AFQMC on cohesion (with the RPA's size correction) run on rhombohedral CaGe(BO3)2 (R-3, #148) finished: cohesive energy from auxiliary-field quantum Monte Carlo = 6.084 eV atom⁻¹, correlation share of E_coh = 31 %
AFQMC on cohesion (with the RPA's size correction) run on orthorhombic K2CuP (Cmcm, #63) finished: cohesive energy from auxiliary-field quantum Monte Carlo = 2.616 eV atom⁻¹, correlation share of E_coh = 57 %
AFQMC on cohesion (with the RPA's size correction) run on CaAgAsO4 (Cmcm) finished: cohesive energy from auxiliary-field quantum Monte Carlo = 4.568 eV atom⁻¹, correlation share of E_coh = 44 %
AFQMC on cohesion (with the RPA's size correction) run on monoclinic Sn3S4 (C2/m, #12) finished: cohesive energy from auxiliary-field quantum Monte Carlo = 3.642 eV atom⁻¹, correlation share of E_coh = 56 %
AFQMC on cohesion (with the RPA's size correction) run on Bi2Sn2Te2S3 (P-3m1) finished: cohesive energy from auxiliary-field quantum Monte Carlo = 3.283 eV atom⁻¹, correlation share of E_coh = 70 %
AFQMC on cohesion (with the RPA's size correction) run on orthorhombic InAlN2 (Pmc21, #26) finished: cohesive energy from auxiliary-field quantum Monte Carlo = 4.80 eV atom⁻¹, correlation share of E_coh = 44.1 %
AFQMC on cohesion (with the RPA's size correction) run on monoclinic BaSn3S4 (Pm, #6) finished: cohesive energy from auxiliary-field quantum Monte Carlo = 4.01 eV atom⁻¹, correlation share of E_coh = 45 %
AFQMC on cohesion (with the RPA's size correction) run on trigonal Ca4NH5 (P-3m1, #164) finished: cohesive energy from auxiliary-field quantum Monte Carlo = 2.95 eV atom⁻¹, correlation share of E_coh = 32 %
AFQMC on cohesion (with the RPA's size correction) run on hexagonal CaAgBi (P63mc, #186) finished: cohesive energy from auxiliary-field quantum Monte Carlo = 2.99 eV atom⁻¹, correlation share of E_coh = 56 %
AFQMC on cohesion (with the RPA's size correction) run on AgGaTe2 (I-42d) finished: cohesive energy from auxiliary-field quantum Monte Carlo = 2.98 eV atom⁻¹, correlation share of E_coh = 50.5 %; vs expt.: cohesive energy = 2.81 eV per atom (heat of atomization)
AFQMC on cohesion (with the RPA's size correction) run on NaPbF3 (R3c) finished: cohesive energy from auxiliary-field quantum Monte Carlo = 4.06 eV atom⁻¹, correlation share of E_coh = 34.5 %
AFQMC on cohesion (with the RPA's size correction) run on MgPtO3 (R-3) finished: cohesive energy from auxiliary-field quantum Monte Carlo = 4.697 eV atom⁻¹, correlation share of E_coh = 51 %